{"formula": "Ge4SiSn3", "sg": "Pmm2", "case": "P = 1.5 GPa", "xc": "HSE06", "volume [Å³ per atom]": 26.2}
{"formula": "MgHg3STe3", "sg": "Amm2", "xc": "PBEsol", "volume [Å³ per atom]": 31.7}
{"formula": "GeTe2Zn", "sg": "P3m1", "xc": "LDA", "volume [Å³ per atom]": 26.4}
{"formula": "BaCaS4", "sg": "P2/c", "xc": "HSE06", "volume [Å³ per atom]": 26.7}
{"formula": "GeSn2Te3", "sg": "P-3m1", "xc": "r²SCAN0", "volume [Å³ per atom]": 30.0}
{"formula": "Hf4InNb4Sn", "sg": "Cmmm", "xc": "PBEsol", "volume [Å³ per atom]": 19.6}
{"formula": "Ge2LaZn2", "sg": "P-3m1", "xc": "LDA", "volume [Å³ per atom]": 20.8}
{"formula": "Hf3VC2Si2", "sg": "P3m1", "xc": "PBEsol", "volume [Å³ per atom]": 14.1}
{"formula": "BGaTi", "sg": "P-6m2", "case": "(0001)-plane biaxial strain: +1%", "xc": "optB88-vdW", "volume [Å³ per atom]": 12.5}
{"formula": "NaAgO2", "sg": "C2/c", "xc": "AM05", "volume [Å³ per atom]": 15.5}
{"formula": "SrCaNBr", "sg": "R3m", "xc": "PBEsol", "volume [Å³ per atom]": 21.8}
{"formula": "Sr2AsCl", "sg": "R-3m", "xc": "MACE-MPA-0 (machine-learned potential)", "volume [Å³ per atom]": 32.2}
{"formula": "Ag2BaSi2", "sg": "I4/mmm", "xc": "BEEF-vdW", "volume [Å³ per atom]": 22.4}
{"formula": "Cs2CaCdBr6", "sg": "Fm-3m", "xc": "PBEsol", "volume [Å³ per atom]": 34.4}
{"formula": "Mg2SiZn", "sg": "Amm2", "xc": "LDA", "volume [Å³ per atom]": 17.9}
{"formula": "B5P4Sb", "sg": "Imm2", "xc": "GFN1-xTB (tight binding)", "volume [Å³ per atom]": 12.7}